Calculated properties

compound; case; theory; remark; result
5-layer stack of MoS2 in AbA BcB CbC BaB AcA stacking; stacking notation starts at the bottom, capitals mark anions; rev-vdW-DF2 with spin-orbit coupling; not checked against measurements; "Ev(Γ) vs. top-surface vacuum level -5.619 eV; fraction of the VBM probability density in layer 1 from the bottom 1 %; fraction of the VBM probability density in layer 2 from the bottom 9 %; fraction of the VBM probability density in layer 3 from the bottom 28 %; fraction of the VBM probability density in layer 4 from the bottom 45 %; fraction of the VBM probability density in layer 5 from the bottom 17 %"
bilayer heterojunction with a WS2 top layer and a polar CuInP2S6 bottom layer; 2×2 stacked on 1×1, lattice mismatch accommodated by straining the polar layer, polarized away from WS2 with its Cu on the far side; rev-vdW-DF2; not checked against measurements; "energy of the valence band top measured from the vacuum level above -5.941 eV; CBM vs. vacuum (top surface) -5.291 eV"